Computed values

[rSCAN] Mg2Si in Fm-3m, -1.5% biaxial strain in the (110) plane: strain energy = 4.380 meV/atom, mean in-plane normal stress in the tension-positive convention = -2.284 GPa
[DFT (LDA)] Ba2AuSb in Fm-3m, +4.5% biaxial strain parallel to (001): strain energy = 31.04 meV/atom, mean in-plane normal stress in the tension-positive convention = 3.391 GPa
[DFT (LDA)] PoTeSe4 in P2/m, +3.6% shear strain between [100] and [010]: strain energy = 2.959 meV/atom, shear component of the stress tensor = 0.979 GPa
[DFT-HSE06] HfPtPdCu in I-4m2, +1.6% biaxial strain parallel to (001) (remark: doubtful): strain energy = 4.797 meV/atom
[CAM-B3LYP+SOC] Ga3AlP2Sb2 in R3m, -2.4% uniaxial deformation along [11-20]: strain energy = 5.618 meV/atom, longitudinal stress in uniaxial tension (+) or compression (−) = -3.121 GPa
[r2SCAN+SOC] HfMoSi2C4 in P3m1, -2% biaxial strain parallel to (0001): strain energy = 12.92 meV/atom, mean in-plane normal stress in the tension-positive convention = -8.550 GPa
[SevenNet-0 (machine-learned potential)] Ga4PAs2Sb in I-4, -2% uniaxial deformation along [110]: strain energy = 1.913 meV/atom, longitudinal stress in uniaxial tension (+) or compression (−) = -1.271 GPa
[SevenNet-l3i5 (machine-learned potential)] LiZnP in F-43m, -2% biaxial strain parallel to (111): strain energy = 6.067 meV/atom, mean in-plane normal stress in the tension-positive convention = -3.165 GPa
[r2SCAN+SOC] K3In2Br5 in I4/mmm, +3.38% shear deformation between [110] and [001]: strain energy = 0.452 meV/atom, shear component of the stress tensor = 0.119 GPa
[MEAM (force field)] MoPt4 in I4/m, -0.5% biaxial strain parallel to (001): strain energy = 0.670 meV/atom, mean in-plane normal stress in the tension-positive convention = -1.461 GPa
[DFT-r2SCAN] CdGa4Bi4Te in R3m, +3% biaxial strain parallel to (11-20): strain energy = 14.83 meV/atom, mean in-plane normal stress in the tension-positive convention = 2.294 GPa
[vdW-DF3-opt2] GePTe3 in R-3, +1.5% biaxial strain in the (0001) plane: strain energy = 2.999 meV/atom, mean in-plane normal stress in the tension-positive convention = 1.112 GPa